Computed values

We ran HSE06 on monoclinic BeCd4Se2Te3 in Cm, #8 and found that its lowest zone-center optical phonon frequency (negative if imaginary) is 33.16 cm^-1.